DFT results

Compound	Symmetry	System	Functional	Remark	Result
free monolayer of h-BN	-	one impact of a neutral 25 eV Ar atom, incident along the normal, on a line that passes 0.08 Å from N at the top and 1.38 Å from B at the top, slab at 0 K, depths below the host's highest atom, negative above it	r²SCAN molecular dynamics	one trajectory, not a mean	distance from the projectile to its nearest atom (at 1.2 fs) 3.37 Å; distance from the projectile to its nearest atom (at 7.1 fs) 2.73 Å; distance from the projectile to its nearest atom (at 13 fs) 2.12 Å; distance from the projectile to its nearest atom (at 20.6 fs) 1.73 Å; distance from the projectile to its nearest atom (at 42.1 fs) 2.25 Å; distance from the projectile to its nearest atom (at 82.1 fs) 2.19 Å
β-Si3N4(0001) with 6.0 NH2 and 6.0 NH per nm²	-	reaction N-H* + SiMe(OMe)3 → N-SiMe(OMe)2* + MeOH (first ligand exchange), 1.50 nm² cell	r²SCAN+rVV10	-	length of the new Si-N bond in the product 1.69 Å
H3PO4-promoted aqueous hydrolysis of the Si-Si bond of SiH(OH)2-SiH3 (Si cluster model)	-	direct reaction in 1 M etchant without forming an adduct, 3 extra explicit solvent waters	B3LYP-D4/C-PCM	this method missed its lab check	Gibbs energy rise at 25 °C (between the two points that set ωB97M-V's barrier) 107.2 kJ/mol
a-GaZnO (Ga:Zn = 2:1)	-	Ga atom (bonded to 4 O; 3.52 Å from the defect) at interstitial H (charge -1; as H on metal; nearest metals Ga at 1.6 Å, Ga at 2.5 Å, Zn at 2.6 Å, Ga at 2.9 Å and Ga at 3.1 Å)	DFT (r2SCAN)	such values missed their lab check; a learned potential made the glass; usually not the lowest form at this charge	quadrupole coupling C_Q of ⁷¹Ga -18.6 MHz; field-gradient asymmetry η 0.77
alpha-aluminum oxide	R-3c	Hg dopant on an Al site (HgAl), charge +2, spin 1/2, about C1 symmetry, nucleus: O with 3 Al at 1.84 to 1.96 Å and 1 Hg at 2.10 Å, 4.22 Å from the atom with the most spin	hybrid DFT (HSE06)	-	isotropic ¹⁷O hyperfine coupling a -40.3 MHz; axial ¹⁷O hyperfine coupling b (A∥ = a + 2b) -44.0 MHz; quadrupole coupling eQVzz/h of ¹⁷O -5.80 MHz; field-gradient asymmetry η 0.51; net spin on the atom (in its Voronoi cell) 0.250 electrons; net s spin on the atom (in its PAW sphere) 0.007 electrons
SiH3SiHSiH3 on Si-terminated Mo3Si(110) with 5.9 I atoms per nm² preadsorbed	-	periodic surface cell of 1.35 square nanometres	rev-vdW-DF2	an adsorbate has partly split	net Bader charge on the adsorbate -0.29 e; work function change on adsorption 0.10 eV; highest harmonic wavenumber of the adsorbate 2194 cm-1
ZB indium(III) phosphide	-	complex formed by a P antisite on the In site and a P antisite on the In site (PIn–PIn), charge +1, spin 1/2, about C1 symmetry, nucleus: P with 3 In at 2.55 to 2.56 Å and 1 P at 2.63 Å, with the most spin	PBEsol on HSE06 geometries	this charge is never the stable one; the isotropic part lacks core polarization; in a test radical the isotropic part was over 25% off the all-electron value	isotropic ³¹P hyperfine coupling a 784 MHz; axial ³¹P hyperfine coupling b (A∥ = a + 2b) 72.6 MHz
zinc-blende gallium(III) phosphide	F-43m	Ru dopant on a Ga site (RuGa), energetically preferred configuration in each charge state	DFT (r2SCAN)	the spin is unsure; not checked against measurements	transition level above valence band (0/-1) 1.18 eV; pressure coefficient of the transition level's height above the valence band (0/-1) 3 meV/GPa; pressure coefficient of the transition level's depth below the conduction band (0/-1) -22 meV/GPa
rutile germania	-	complex formed by a Si dopant on a Ge site and a Ge vacancy (SiGe–VGe), charge -2, spin 1, about C1 symmetry, nucleus: O with 1 Si at 1.80 Å and 1 Ge at 1.93 Å, 4.16 Å from the atom with the most spin	r²SCAN on HSE06 geometries	in a test radical the isotropic part was over 25% off the all-electron value	isotropic ¹⁷O hyperfine coupling a -52.4 MHz; axial ¹⁷O hyperfine coupling b (A∥ = a + 2b) -61.0 MHz
Sn-doped GaP (F-43m, 3.9×10²⁰ cm⁻³, 1.56% of Ga sites substituted)	-	periodically repeated neutral dopants, lattice constants fixed at the undoped r2SCAN values, no SOC	LAK on r²SCAN geometries	not checked against measurements; one dopant per cell can't show mixed charge states	number of free electrons per dopant 1
ordinary Si–O bond near the interface between the SiO2 film and the polar surfaces of Al0.25Ga0.75N	-	1.4 Å into the amorphous SiO2 from interface 2, the N face, (000-1), of Al0.25Ga0.75N against SiO2, total charge 0, reaction: Si-O + H2 → Si-H + H-O	HISS	one path at one site in one model; the bonds that change differ from those named; the products have a lower arrangement; not checked against measurements	energy of the final state relative to the neutral site alone and H2 in the gas 1.70 eV
Ba/W-codoped HfO2 in the antipolar Pbca phase, 3.12 cation% Ba and 3.12 cation% W	-	unstressed, disorder represented by a single Hf30BaWO64 quasirandom cell	r²SCAN+rVV10	not checked against measurements	energy relative to the polar Pca21 phase -23.3 meV per formula unit
(Ga, Y)-codoped AlN in the rocksalt structure (8.33% and 8.33% of cation sites, respectively)	-	unstressed, disorder represented by a single Al40Ga4Y4N48 quasirandom cell	HSE06 on r²SCAN+rVV10 geometries	this method missed its lab check	calculated band gap (counting any defect levels) 4.2 eV
Mo(PF3)6 adsorbed on Mo(110) precovered with 3.4 I per nm²	-	1.75 nm² cell	optB88-vdW//rev-vdW-DF2	the same calculation in rev-vdW-DF2 missed its lab check on clean surfaces; a ligand is bound by another atom than usual	adsorption energy (negative if bound) -1.07 eV
amorphous In-Ga oxide (In:Ga = 2:1)	-	O atom (bonded to 1 In and 2 Ga; 3.42 Å from the defect) at an O vacancy (charge +2; the missing O was bonded to 2 In and 2 Ga; nearest metals Ga at 2.3 Å, Ga at 2.3 Å, In at 2.4 Å, In at 2.4 Å and In at 3.6 Å)	HSE06 on r²SCAN geometries	such values missed their lab check; a learned potential made the glass	quadrupole coupling C_Q of ¹⁷O 6.23 MHz
WO3	P21/c	Mn on W's site	r²SCAN with HSE06 band edges	this method missed its lab check on levels	zero phonon line (electron capture at charge -1) 1.80 eV; relaxation energy (electron capture at charge -1) 1.08 eV; mean phonon energy (electron capture at charge -1) 75 meV; lower bound on the Huang Rhys factor (electron capture at charge -1) 14.3; classical barrier to nonradiative capture (electron capture at charge -1) 0.12 eV; emission width at 300 K (electron capture at charge -1) 0.71 eV
Si(111), with one OH on each top Si atom	-	band of the umbrella of CH3 bonded to Si (3 modes per cell) at the reacting site after the step O-H* + SiMe3(NMe2) → O-SiMe3* + HNMe2, 1.2 nm² cell	DFT-PBEsol	an idealized termination; the product may have lower forms	harmonic wavenumber (intensity-weighted mean) 1204 cm-1
short-circuited Au(111)/Hf0.5Zr0.5O2(001)/Au(111) capacitor with a polar Pca2_1 film	-	8 cation planes thick, ordered alloy, fcc Au strained to fit the film, abrupt single-domain model, polarization counted from cubic fluorite, polarized from bottom to top, with one O moved from the film's outermost layer into the electrode at the bottom interface, one per 79 Å², neutral cell	PBEsol with a finer k-mesh on r²SCAN+rVV10 geometries	the same calculation in r2SCAN+rVV10 missed its lab check; an electrode reconstructed; includes a change in the film far from the defect	energy to move that O into the electrode 3.06 eV
reaction Si2H6* → 2 SiH3* on Ir(111) precovered with 2.5 Me-amd per nm²	-	1.61 nm² cell, Me-amd: N,N'-dimethylacetamidinate	harmonic transition-state theory on r²SCAN+rVV10//rev-vdW-DF2	the same calculation in rev-vdW-DF2 missed its lab check on clean surfaces' barriers; it may split as it lands; the path may rise further; only an estimate, as no saddle converged	log10 of the forward rate constant in s⁻¹ (200 °C) 6.2; log10 of the forward rate constant in s⁻¹ (300 °C) 7.0; log10 of the forward rate constant in s⁻¹ (400 °C) 7.6
polar orthorhombic (Pca21) Hf0.5Zr0.5O2 with La on 12.5% of the cation sites and compensating vacancies on 3.12% of the O sites	-	(001) layer, 0% biaxial strain, one quasi-random Hf14Zr14La4O62 structure, lowest polarization-inversion path found with no constraint on the path, 32 formula units	HSE06 on r²SCAN+rVV10 geometries	the saddle is unconfirmed	calculated band gap (at the transition state) 5.1 eV
Be-doped SiGe (F-43m, 7.3×10²⁰ cm⁻³, 3.12% of Si sites substituted)	-	ordered-alloy model without spin-orbit coupling, periodic arrangement of neutral dopant atoms, undoped bulk r2SCAN cell dimensions	HSE06 on r²SCAN geometries	not checked against measurements	Fermi level below the valence band edge 0.427 eV; Fermi level below the conduction band edge 1.383 eV
HfZrO4	Pc	interstitial H next to interstitial H, polar orthorhombic phase, Hf and Zr in alternate (001) planes, charge -2, C1 symmetry, local vibrational mode: the 3rd highest of 6	PBEsol at r²SCAN's lattice	-	harmonic wavenumber (96-site cell, one k-point) 1320 cm-1
Ge(100)-(2×1) with every dimer capped by one OH and one H, the OH groups aligned on one side of the row	-	Cl atom (in Cl3Ti; bonded to Ti; one of 3 alike) of the adsorbed product of the step O-H* + TiCl4 → O-TiCl3* + HCl, surface coverage 0.78 nm⁻²	HSE06 ΔSCF on r²SCAN+rVV10 geometries	not checked against measurements; the product may have lower forms	core-level Cl 2p3/2 binding-energy shift (relative to Cl bonded to Ti in gaseous TiCl4) -2.24 eV
α-cristobalite SiO2(101) slab bearing 4.9 single silanols (≡Si-OH) per square nanometer of surface	-	band of the O-H stretch of hydrogen-bonded OH bonded to Si (one mode per cell) at the reacting site after the step O-HfCl2(OH)* + H2O → O-HfCl(OH)2* + HCl (earlier: HfCl4 binds at O-H and loses Cl as HCl, then H2O replaces the grafted group's Cl with OH, releasing HCl), slab model with a cell area of 1.6 nm²	r²SCAN+rVV10	such values missed their lab check in r2SCAN+rVV10; the product may have lower forms; rough for a hydrogen-bonded group	anharmonic wavenumber (Morse estimate) 3091 cm-1
C-type yttria	-	Cu dopant on an Y site (CuY), at the Y site with 6 O neighbors (average distance 2.28 Å), spin moment 1 μB in the +1 charge state and 2 μB in the 0 charge state, with the +1 charge state in a metastable structure	HSE06 + one-dimensional multiphonon theory	may be a broken-symmetry spin state; the host also self-traps holes; such values missed their lab check badly, and real capture can be far faster	direct multiphonon capture cross-section at 300 K (hole capture at charge 0) 1.5e-15 cm²; direct multiphonon capture cross-section at 150 K (hole capture at charge 0) 1.7e-15 cm²; direct multiphonon capture cross-section at 450 K (hole capture at charge 0) 1.4e-15 cm²; direct multiphonon capture coefficient at 300 K (hole capture at charge 0) 1e-08 cm³/s; activation energy of the capture cross-section near 300 K (hole capture at charge 0) 0.00 eV
bare monoclinic HfO2(001) substrate	-	ordered monolayer of the carboxylic acid C7H5F9O2 (R-COOH → RCOO* + H*, R = 1H,1H,2H,2H-perfluorohexyl, H* on a surface anion), 2.53 molecules/nm², 2 per cell	r²SCAN+rVV10 on rev-vdW-DF2 geometries	not checked against measurements; the surface may rebuild to a lower form; includes a rearrangement of the surface	reaction energy per molecule (from the uncoated surface and the gas, negative if favourable) -3.52 eV
zircon (ZrSiO4)	-	interstitial H atom (H_{i}), charge 0, spin 1/2, about C1 symmetry, nucleus: O with 1 Si at 1.61 Å and 2 Zr at 2.16 to 2.19 Å, 2.16 Å from the atom with the most spin	PBEsol on HSE06 geometries	this charge is never the stable one; the sign means little, as η is near 1	quadrupole coupling eQVzz/h of ¹⁷O -2.51 MHz
hydroxylated rutile SnO2 (110) surface with terminal and bridging OH densities of 4.7 and 4.7 nm⁻² respectively	-	reaction O-ZnMe* + H2O → O-Zn(OH)* + CH4 (co-reactant's ligand exchange; following O-H* + ZnMe2 → O-ZnMe* + CH4; the grafted Zn is bonded to one O and one OH of the surface), 1.29 nm² simulation cell	r²SCAN+rVV10	this method missed its lab check on barriers; other bonds change too; sensitive to the slab's thickness	reverse barrier (from the adsorbed products) 1.44 eV
N2H4 adsorbed on Rh(211) precovered with 1.7 (Cp) per nm²	-	1.78 nm² cell	optB88-vdW//rev-vdW-DF2	the same calculation in rev-vdW-DF2 missed its lab check on clean surfaces; the search may have missed a lower arrangement of the layer	adsorption energy (negative if bound) -1.45 eV
glassy Zn2SiO4	-	reaction Si-O + H2 → Si-H + H-O of one molecule with one Si-O bond, at one 1.68 Å bond picked as typical, with the attacked Si bonded to 4 O, and the leaving O to 1 Si and 3 Zn at angles of 87°, 108° and 108° to the bond, with the molecule beside it, before it reacts	r²SCAN+rVV10	a learned potential made the glass	Bader charge of the attacked Si 3.21 e; Bader charge of the leaving O -1.46 e; Bader charge of the molecule's attacking H 0.00 e; Bader charge of the transferred H 0.01 e
amorphous In-Ga-Zn oxide (In:Ga:Zn = 1:4:1)	-	metal atom (of those within 4 Å) whose 1s level changes most at an O vacancy (charge +2)	LAK on r²SCAN geometries	such values missed their lab check; a learned potential made the glass; most sites include a lasting rearrangement of the glass	size of the quadrupole coupling C_Q of ⁷¹Ga (highest of 21 sites where that is Ga) 62.4 MHz; scatter (1σ) of the size of the quadrupole coupling C_Q of ⁷¹Ga (over 21 sites where that is Ga) 14.2 MHz; size of the quadrupole coupling C_Q of ⁷¹Ga (mean over the 16 sites where it's bonded to 4 O) 24.6 MHz; size of the quadrupole coupling C_Q of ⁷¹Ga (mean over the 4 sites where it's bonded to 5 O) 15.9 MHz
elementary step Al(CH3CH(CH2)CH3)3* → Al(CH3CH(CH2)CH3)2* + CH3CH(CH2)CH3* on a PF3-precovered (1.8 nm⁻²) Al/Ni-terminated NiAl(110) slab	-	periodic surface cell of 1.64 square nanometres	harmonic transition-state theory on optB88-vdW//rev-vdW-DF2	the same calculation in rev-vdW-DF2 missed its lab check on clean surfaces' barriers; the saddle has no imaginary mode on a rigid slab; may be too fast, as any rise to the separated fragments isn't counted	log10 of the reaction probability per collision from the gas (300 °C, if the layer doesn't block it) 0.0